{"formula": "amorphous form of InGaZnO₄", "case": "In atom (neighbours O at 2.06, 2.14, 2.16, 2.20 and 2.20 Å; H at 2.17 Å; nearest metal Ga at 2.97 Å; 2.17 Å from the defect) at an O vacancy holding one H (charge 0; as H on metal; the missing O was bonded to 3 In and 1 Zn; nearest metals Zn at 1.8 Å, In at 1.9 Å, In at 2.3 Å, In at 2.3 Å and Ga at 3.5 Å)", "xc": "r²SCAN", "remark": "a learned potential made the glass; it may ionize in a larger cell; this form is never the stable one in HSE06", "l = 0 component of the spin population in the atom's PAW augmentation sphere [electrons]": 0.007, "l = 1 projected spin population in the atom's PAW augmentation sphere [electrons]": 0.004, "d-orbital spin population in the atom's PAW sphere [electrons]": 0.003}